Computed values

When monoclinic (P21/c) ZrO2 with Sc on 3.12% of the cation sites and Ta on 3.12% of the cation sites (stress-free, one quasi-random Zr30ScTaO64 cell) is calculated with r²SCAN+rVV10, the monoclinic angle is 99.2 degrees and the volume per cation site is 34.90 Å³.